Simulation summary

1. aqueous conversion of [AsO(C2H3O2)2(OH)2]⁻ (trigonal bipyramidal, singlet, ligand bound by 2 carboxyl O) to [As(C2H3O2)2(OH)4]⁻ (octahedral, singlet, ligand bound by 2 carboxyl O), balanced by liquid water; ligand, in any protonation state: acetate: LC-ωPBE-D3(BJ)/SMD//B3LYP-D4 with no outer waters (remark: not checked against measurements) standard Gibbs energy change (ΔG°, 25 °C) 5.8 kJ mol⁻¹